Calculated properties

Formula  Symmetry  System  Functional  Lowest optical phonon at the zone centre (negative if imaginary) [cm⁻¹]
MgSbO2F  P21/m  -2% uniaxial strain along [001]  r²SCAN+rVV10  80.35
AuHf2Mo  #123  -  GGA-PBEsol  85.44
CMgY3  #221  under uniaxial strain of +2% in the [110] direction  r²SCAN  99.17
Al3As3GaSb  #156  (0001)-plane biaxial strain: -2.4%  HSE  46.17